First-principles data

Q: What does LAK on r2SCAN geometries give for C2/m β-Ga2O3 with 8.33% Ce-for-Ga substitution (3.2×10²¹ dopants per cm³) (uncharged dopants in a regular array, each next to 6 oxygen atoms, r2SCAN lattice as before doping, SOC ignored) (remark: not checked against measurements; dopant states pin the Fermi level, so the carrier count is an estimate; the valence band edge is ill-defined)?
A: The mean energy of the lowest majority-spin Ce f level in the conduction band (above the valence band edge) is 3.98 eV, the bottom of the lowest majority-spin Ce f level in the conduction band (above the valence band edge) is 3.94 eV, the top of the lowest majority-spin Ce f level in the conduction band (above the valence band edge) is 3.99 eV, the filling of the lowest majority-spin Ce f level in the conduction band is 91 % and the share on Ce of the lowest majority-spin Ce f level in the conduction band is 97 %.